First-principles data

[r²SCAN+rVV10] hydroxyl-covered monoclinic ZrO2(-111) with a bridging OH density of 4.5 × 10¹⁴ cm⁻², surface Zr atom (bonded to 6 O, and to S of the adsorbate; 1.6 Å below the adsorbate-free surface's top heavy atom) beside intact adsorbed PhSH, coverage 0.75 × 10¹⁴ cm⁻² (remark: at best metastable, as a reacted form is lower): shortest Zr-O bond distance = 2.01 Å, length of the longest zirconium–oxygen bond = 2.32 Å, substrate–adsorbate bond distance d(Zr–S) = 2.91 Å